AgCoF$_{5}$ in C2/c | r2SCAN+U+rVV10 | maximum local magnetic moment: 3.05 μB | μ$_{0M}$: 0.00 T | ferromagnetic stabilization energy relative to the lowest competing magnetic order: -26 meV per magnetic atom
Bi$_{2}$MoO$_{5}$ in Pca2$_{1}$ | r2SCAN+rVV10 | maximum local magnetic moment: 0.25 μB | μ$_{0M}$: 0.00 T | spin polarization ratio at the Fermi energy (absolute value): 0.00 % | ferromagnetic stabilization energy relative to the lowest competing magnetic order: -26 meV per magnetic atom
Cr$_{2}$Mn$_{3}$H$_{5}$ in P4/m | DFT-r2SCAN | maximum local magnetic moment: 2.56 μB | μ$_{0M}$: 0.00 T | spin polarization ratio at the Fermi energy (absolute value): 0.00 %
Mn$_{3}$InAl$_{5}$ in Cmcm | DFT-r2SCAN | maximum local magnetic moment: 3.21 μB | μ$_{0M}$: 0.00 T | spin polarization ratio at the Fermi energy (absolute value): 0.00 % | ferromagnetic stabilization energy relative to the lowest competing magnetic order: -70 meV per magnetic atom
Mn$_{2}$AuS$_{3}$ in Ibam | DFT-r2SCAN | maximum local magnetic moment: 4.09 μB | μ$_{0M}$: 0.00 T | ferromagnetic stabilization energy relative to the lowest competing magnetic order: -88.3 meV per magnetic atom
Cu$_{3}$FeRh$_{4}$O$_{9}$ in P$\bar{6}$m2 | r2SCAN+U (remark: the magnetic order is undecided) | maximum local magnetic moment: 3.70 μB | μ$_{0M}$: 0.10 T
CuMnSbO4 in P2/m | r2SCAN+U | maximum local magnetic moment: 4.23 μB | μ$_{0M}$: 0.00 T | ferromagnetic stabilization energy relative to the lowest competing magnetic order: -15.3 meV per magnetic atom
YVCo$_{3}$ in P3m1 | DFT-r2SCAN | maximum local magnetic moment: 2.09 μB | μ$_{0M}$: 0.00 T | spin polarization ratio at the Fermi energy (absolute value): 0.00 %
ScV$_{2}$Ge in I4$_{1}$/amd | DFT-r2SCAN | maximum local magnetic moment: 1.05 μB | μ$_{0M}$: 0.00 T | spin polarization ratio at the Fermi energy (absolute value): 0.00 %
Ru$_{3}$Se$_{5}$F$_{2}$ in Pca2$_{1}$ | r2SCAN+rVV10 | maximum local magnetic moment: 1.92 μB | μ$_{0M}$: 0.02 T | spin polarization ratio at the Fermi energy (absolute value): 58 % | ferromagnetic stabilization energy relative to the lowest competing magnetic order: -23 meV per magnetic atom
LaF in P321 | DFT-r2SCAN | maximum local magnetic moment: 0.17 μB | μ$_{0M}$: 0.00 T | spin polarization ratio at the Fermi energy (absolute value): 13 % | ferromagnetic stabilization energy relative to the lowest competing magnetic order: 5 meV per magnetic atom
Ni2HfZrS6 in R-3m | r2SCAN+rVV10 | maximum local magnetic moment: 0.79 μB | μ$_{0M}$: 0.00 T | spin polarization ratio at the Fermi energy (absolute value): 0.00 % | ferromagnetic stabilization energy relative to the lowest competing magnetic order: -6 meV per magnetic atom
NiIn$_{2}$O$_{5}$ in P$\bar{1}$ | r2SCAN+U (remark: the magnetic order is undecided) | maximum local magnetic moment: 1.16 μB | μ$_{0M}$: 0.12 T | ferromagnetic stabilization energy relative to the lowest competing magnetic order: 1 meV per magnetic atom
SrNbWO6 in Pmn21 | DFT-r2SCAN (remark: the magnetic order is undecided) | maximum local magnetic moment: 0.16 μB | μ$_{0M}$: 0.04 T | spin polarization ratio at the Fermi energy (absolute value): 21 % | ferromagnetic stabilization energy relative to the lowest competing magnetic order: 0.0 meV per magnetic atom
Y$_{2}$Co$_{2}$Se$_{5}$ in P4$_{2}$/nmc | r2SCAN+rVV10 | maximum local magnetic moment: 2.27 μB | μ$_{0M}$: 0.00 T | ferromagnetic stabilization energy relative to the lowest competing magnetic order: -138 meV per magnetic atom
Ag$_{2}$ZnRuO$_{4}$ in P2/m | DFT-r2SCAN | maximum local magnetic moment: 1.11 μB | μ$_{0M}$: 0.00 T | ferromagnetic stabilization energy relative to the lowest competing magnetic order: -20 meV per magnetic atom